Simulation summary

r²SCAN gives the (100) surface plane of ruthenium silver silicide (Ru₁₆AgSi₁₅) (Fm3̄m) a surface energy of 2.15 J/m².

r²SCAN predicts that the (312) surface plane of iron distannide (FeSn₂) (I4/mcm) has a surface energy of 0.86 J/m².

r2SCAN+U predicts that the Fᵢ defect in barium nickel oxide (BaNiO₂) (Cmcm) has a binding energy of one added F atom of 3.28 eV, a volume that one added F atom takes up of 7.3 Å³ and a change of the cell's net moment with one F atom added of 2.99 μB.

r2SCAN, against HSE06's band edges predicts that the Mn_{Ga} defect in gallium aluminum nitride (GaAl₃N₄) (Pm) has a defect's donor level, below the conduction-band bottom of 3.07 eV, a defect's acceptor level, above the valence-band top of 2.58 eV, a defect's deepest level, from the nearer band edge of 2.35 eV, a peak of the defect's emission of 1.95 eV and a defect's classical barrier to capture of 1.51 eV.

r²SCAN gives PmAg4Cd (F-43m) a shear modulus of 34 GPa and a Young's modulus of 91 GPa.

r²SCAN gives yttrium scandium niobium oxide (Y₇Sc₂₄NbO₄₈) (R3̄) a shear modulus of 78 GPa and a Young's modulus of 203 GPa.

r2SCAN0 predicts that strontium hafnium zirconium oxide (Sr₂₄Hf₅ZrO₃₆) (P3̄) has a formation energy of -3.22 eV per atom.

r²SCAN predicts that the (112) surface of ScPd7Si2 (I4/mmm) has a work function of 4.44 eV.

r2SCAN with spin-orbit coupling, by independent particles and with the shift to HSE06's gap gives CaTe₂O₅ (P2₁/c) (gap: HSE06, wavelength: 589, thickness: 500) a spread of the onset of absorption between polarisations with spin-orbit coupling of 0.24 eV, an absorption coefficient at 589 nm with spin-orbit coupling of 0 per μm, a limiting solar efficiency of a film 500 nm thick with spin-orbit coupling of 0.0 %, an electronic permittivity by independent particles with spin-orbit coupling of 3.77 and a Abbe number with spin-orbit coupling of 27.1.

r²SCAN predicts that Sr12YCu12Sc11Se36 (C2/m) has a formation energy of -1.70 eV per atom.

r2SCAN+rVV10 predicts that barium bismuth oxide (Ba₄Bi₂O) (I4/mmm) has a formation energy of -1.73 eV per atom.

r²SCAN gives the (210) surface plane of pyrochlore lutetium titanate a surface energy of 1.64 J/m².